DFT results

[r²SCAN] FeRh3Ni3 [I4mm] (remark: doubtful): formation energy = 0.0 eV atom⁻¹
[GGA-PBEsol] TaMo₃Ni₂Co₂ [Fmm2]: electronic density of states near the Fermi level (within about 0.2 eV) = 0.764 states/eV per atom
[GGA-PBEsol] CrPd2 [P21/m]: electronic density of states near the Fermi level (within about 0.4 eV) = 1.126 states/eV per atom, maximum site-projected spin moment = 2.770 Bohr magnetons
[HSE] BaSrScFeO₆ [F4̄3m] (remark: not the ground state; doubtful): hole eff. mass (directional harmonic avg.) = 1.197 m0
[GGA-PBEsol] ordered LaP₀.₂Sb₀.₈ [I4/mmm]: volume per atom = 32 A^3/atom
[r²SCAN] Ru₄Co [Immm]: theoretical density = 11.86 g/cm^3, mean nearest-neighbour distance = 2.561 Å, lattice constant a = 2.657 Å, lattice constant b = 3.706 Å, c-axis lattice parameter = 13.17 Å, mean bond length between the Co site and its 12 nearest neighbours = 2.614 Å
[MACE-MPA-0 (machine-learned potential)] Ti₃CrCN [Amm2]: formation energy = -0.9 eV atom⁻¹
[SevenNet-l3i5 (machine-learned potential)] Cs4KCuO2S [P4/mmm]: elastic constant C44 = 4.72 GPa, Poisson's ratio (Voigt–Reuss–Hill average) = 0.341, isotropic aggregate VP = 2.896 km s⁻¹, polycrystalline shear wave velocity = 1.421 km s⁻¹, Debye temperature ΘD from the average sound velocity = 145.4 K
[GGA-PBEsol] SrNb₂O₆ [P3̄1m], (0001)-plane biaxial strain: -2.4% (remark: doubtful): hole eff. mass (directional harmonic avg.) = 4.036 m0
[HSE] SrZrTeO₆ [P312], at p = 3 GPa: computed smallest valence-to-conduction band gap at the same k-point = 4.767 eV, optical transition energy (median) = 11.41 eV
[r²SCAN] La4Pb2O [I4/mmm], -3.6% uniaxial strain along [100]: computed energy band gap = 0.0 eV
[r²SCAN] Cr₂Rh₂C [R3̄m]: electronic density of states near the Fermi level (within about 0.2 eV) = 0.858 states/eV per atom